Within r2SCAN with a full core hole, an O atom (neighbours Ga at 1.87 Å (which has 5 O), Zn at 1.96 Å (4 O), In at 2.10 Å (5 O)) in amorphous InGaZnO4 of low density (5.24 g/cm³) (defect-free, quenched sample 4, 1 eV broadening, energy scale calibrated to ZnO's measured peak) (remark: such values missed their lab check; a learned potential made the glass) is found to have an onset of the O K-edge absorption (where the cross-section reaches 0.25 Mb) of 531.70 eV, a centroid of the O K-edge absorption (over 528 to 548 eV) of 538.61 eV, a peak energy of the O K-edge absorption (1st of 3 peaks) of 534.4 eV, a peak energy of the O K-edge absorption (2nd of 3 peaks) of 538.7 eV and a peak energy of the O K-edge absorption (3rd of 3 peaks) of 542.9 eV.